DFT results

## MgZnSe2 [P3m1]
GGA-PBEsol results
C13: 37.25 GPa
C33: 96.53 GPa
C44: 15.25 GPa
Hill-averaged Poisson ratio: 0.346
speed of sound (longitudinal, polycrystalline): 4.354 km/s
isotropic aggregate V_S: 2.114 km/s

## Ru2Pt [No. 164]
GGA-PBEsol results
C13: 159.2 GPa
C33: 582.2 GPa
C44: 143.0 GPa
isotropically averaged Drude plasma energy: 8.061 eV
bare in-plane plasma frequency ω_p,ab: 8.861 eV
intraband plasma frequency ω_p (E ∥ c): 6.157 eV

## alpha-Zr2N2S, +2% (0001) biaxial strain
GGA-PBEsol results
C13: 93.86 GPa
C33: 241.7 GPa
C44: 99.31 GPa
strain energy per atom: 11.79 meV per atom
average in-plane stress (tensile positive): 6.442 GPa
Hill-averaged Poisson ratio: 0.273

## ScSe [No. 194]
GGA-PBEsol results
C13: 73.93 GPa
C33: 160.3 GPa
C44: 81.18 GPa
isotropically averaged Drude plasma energy: 3.680 eV
bare in-plane plasma frequency ω_p,ab: 3.385 eV
intraband plasma frequency ω_p (E ∥ c): 4.209 eV